At the r2SCAN meta-GGA level, orthorhombic W3IrO8 (Immm) shows a volume of 11 Å³/atom.